Computed values

r2SCAN gives zincblende CoN (remark: doubtful) a formation energy of 0.12 eV atom⁻¹.
HSE06 gives RuRhP in F-43m a formation energy of -0.73 eV atom⁻¹.
r2SCAN+rVV10 gives NbCo5 in Cmmm a formation energy of 0.01 eV atom⁻¹.
HSE06 gives K2CuAuO4 in Amm2 a formation energy of -0.84 eV atom⁻¹.
HSE06+D3(BJ) predicts that ZrTe3 in P2_1/m has a formation energy of -0.87 eV atom⁻¹.
HSE06 gives AuPd2In in P4/mmm (remark: doubtful: it includes the strain energy of another functional's geometry) a formation energy of -0.59 eV atom⁻¹.
MS0 gives TaW2Ru in C2/m a formation energy of -0.03 eV atom⁻¹.
MS-PBEl gives LaPt in P6_3/mmc a formation energy of -1.12 eV atom⁻¹. As measured, LaPt (Cmcm) has a formation enthalpy of -199 kJ/mol (298 K, high temperature calorimetry).
PET-OMAD-S (machine-learned potential) gives Ir4Cd4AlB in C2/m a formation energy of -0.12 eV atom⁻¹.
r2SCAN predicts that CsH2As in C2 has a formation energy of -0.33 eV atom⁻¹.
r2SCAN+D3(BJ) predicts that In3GaTe2SeS in Cm has a formation energy of -0.54 eV atom⁻¹.
PET-OMat-S (machine-learned potential) gives AuAlTe2 in I-42d a formation energy of -0.30 eV atom⁻¹.
AM05 predicts that ordered CGe0.6Si0.4 in R3m (remark: doubtful: it includes the strain energy of another functional's geometry) has a formation energy of 0.47 eV atom⁻¹.
LDA gives Au3Si in Pmm2 (remark: doubtful: it includes the strain energy of another functional's geometry) a formation energy of 0.10 eV atom⁻¹.
HSE06 gives In4GaP2Sb3 in R3m a formation energy of -0.23 eV atom⁻¹.
HSE06 predicts that BaCd3Sn2O8 in Pm (remark: doubtful: it includes the strain energy of another functional's geometry) has a formation energy of -1.55 eV atom⁻¹.